Calculations on the reaction Mo((CH3)3CN)2(N(CH3)2)2* → Mo(CH3C(CH2)(CH3)N)((CH3)3CN)(N(CH3)2)2* + H* on Si-terminated tetragonal MoSi2(112) precovered with 19.4 Mo per nm² (1.65 nm² of surface per periodic cell) with r2SCAN+rVV10//rev-vdW-DF2 (remark: the same calculation in rev-vdW-DF2 missed its lab check on clean surfaces' barriers; the clean surface was searched harder than the layer; it binds differently on the clean surface) yield a transition-state energy relative to that on the clean surface, both referenced to the gas phase of -4.71 eV.

Calculations on SiCl₄(ads) → SiCl₃(ads) + Cl(ads) on tetragonal WSi₂(112) (Si termination, Si precoverage 14.5 nm⁻²) (1.24 nm² of surface per periodic cell) with rev-vdW-DF2 (remark: this method missed its lab check on clean surfaces' barriers; the search may have missed a lower arrangement of the layer; the saddle is mainly another motion than the bond's breaking; the clean surface's value is doubtful; it binds differently on the clean surface) yield a transition-state energy relative to that on the clean surface, both referenced to the gas phase of -0.02 eV.

Calculations on the reaction Ir(EtCp)(chd)* → Ir(cyclo[CH2CHCHCHCHCH])(EtCp)* + H* on Ir(211) precovered with 7.7 NH per nm² (1.82 nm² cell, chd: 1,3-cyclohexadiene) with rev-vdW-DF2 (remark: this method missed its lab check on clean surfaces' barriers; it binds differently on the clean surface; the clean surface's value is doubtful) yield a transition-state energy relative to that on the clean surface, both referenced to the gas phase of 3.65 eV.

Calculations on the reaction Rh(EtCp)(cod)* → Rh(cyclo[C(CHCH3)CHCHCHCH])(cod)* + H* on Rh(211) precovered with 7.9 NH per nm² (1.78 nm² cell, cod: 1,5-cyclooctadiene) with optB88-vdW//rev-vdW-DF2 (remark: the same calculation in rev-vdW-DF2 missed its lab check on clean surfaces' barriers; it binds differently on the clean surface) yield a transition-state energy relative to that on the clean surface, both referenced to the gas phase of 2.26 eV.

Calculations on the decomposition of SiH₃CH₃* to SiH₂CH₃* + H* over Ni/Si-terminated NiSi(111) in the presence of preadsorbed atomic chlorine (6.9 atoms/nm²) (1.16 nm² of surface per periodic cell) with optB88-vdW//rev-vdW-DF2 (remark: the same calculation in rev-vdW-DF2 missed its lab check on clean surfaces' barriers; the saddle has no imaginary mode on a rigid slab; the surface itself rearranges; it binds differently on the clean surface) yield a transition-state energy relative to that on the clean surface, both referenced to the gas phase of 0.32 eV.

Calculations on the reaction SiH2Cl2* → SiHCl2* + H* on Si-terminated PtSi(011) (axes b < a < c) precovered with 3.8 CH2CHCH2 per nm² (1.58 nm² cell) with r2SCAN+rVV10//rev-vdW-DF2 (remark: the same calculation in rev-vdW-DF2 missed its lab check on clean surfaces' barriers; it binds differently on the clean surface) yield a transition-state energy relative to that on the clean surface, both referenced to the gas phase of 0.49 eV.

Calculations on the dissociation of adsorbed MoO₂Br₂ into adsorbed MoO₂Br and Br on the O-covered, Si-terminated Mo₃Si(110) surface (11.8 O nm⁻²) (1.35 nm² of surface per periodic cell) with rev-vdW-DF2 (remark: this method missed its lab check on clean surfaces' barriers; the layer has a lower arrangement that the search missed; the saddle has no imaginary mode on a rigid slab; the surface itself rearranges; the layer rearranges into a higher form than its reference, and a lower one may exist) yield a transition-state energy relative to that on the clean surface, both referenced to the gas phase of 1.07 eV.

With rev-vdW-DF2, we obtain for the reaction Mo((CH3)3CN)2Cl2* → Mo((CH3)3CN)2Cl* + Cl* on Mo(110) precovered with 6.8 Cl per nm² (1.75 nm² of surface per periodic cell) (remark: this method missed its lab check on clean surfaces' barriers; an earlier saddle may be higher; the clean surface's value is doubtful) a transition-state energy relative to that on the clean surface, both referenced to the gas phase of 3.75 eV.

With rev-vdW-DF2, we obtain for the reaction Ru(cymene)(chd)* → Ru(cyclo[CH2CHCHCHCHCH])(cymene)* + H* on Ru(10-15) precovered with 5.9 O per nm² (1.69 nm² cell, chd: 1,3-cyclohexadiene, cymene: p-cymene) (remark: this method missed its lab check on clean surfaces' barriers; the barrier may be far too high, as the path may not begin at the reactant's lowest pose; the layer rearranges into a higher form than its reference, and a lower one may exist; the search may have missed a lower arrangement of the layer; it binds differently on the clean surface) a transition-state energy relative to that on the clean surface, both referenced to the gas phase of 3.03 eV.

With rev-vdW-DF2, we obtain for the reaction Ni(CH2CHCH2)(Cp)* → Ni(Cp)* + CH2CHCH2* on Al/Ni-terminated NiAl(110) precovered with 22.4 Ni per nm² (0.94 nm² of surface per periodic cell) (remark: this method missed its lab check on clean surfaces' barriers; the surface itself rearranges; the layer rearranges into a higher form than its reference, and a lower one may exist; only an estimate, as no saddle converged; it binds differently on the clean surface; the clean surface's value is doubtful) a transition-state energy relative to that on the clean surface, both referenced to the gas phase of -3.59 eV.

With rev-vdW-DF2, we obtain for the decomposition of Co(CH₂CHCH₂)(CO)₃* to Co(CH₂CHCH)(CO)₃* + H* over Co/Si-terminated CoSi(100) in the presence of preadsorbed atomic iodine (5.1 atoms/nm²) (1.56 nm² of surface per periodic cell) (remark: this method missed its lab check on clean surfaces' barriers; it binds differently on the clean surface) a transition-state energy relative to that on the clean surface, both referenced to the gas phase of 2.79 eV.

Calculations on the reaction TiI4* + H* → TiI3* + HI* on Al-terminated Al3Ti(110) precovered with 17.1 H per nm² (1.4 nm² cell) with r2SCAN+rVV10//rev-vdW-DF2 (remark: the same calculation in rev-vdW-DF2 missed its lab check on clean surfaces' barriers; the surface itself rearranges; the layer rearranges into a higher form than its reference, and a lower one may exist; close to its periodic image, so may depend on the cell's size; the search may have missed a lower arrangement of the layer; the clean surface's value is doubtful) yield a transition-state energy relative to that on the clean surface, both referenced to the gas phase of 1.10 eV.